First-principles data

crystal & symmetry & system & method & energy relative to the unstrained structure [meV per atom] & σ_uniaxial (tensile > 0) [GPa] \\
\hline
ordered Hg0.5Zn0.5Se & P3m1, trigonal & +1% uniaxial strain parallel to [0001] & DFT (PBEsol) & 0.617 & 0.805 \\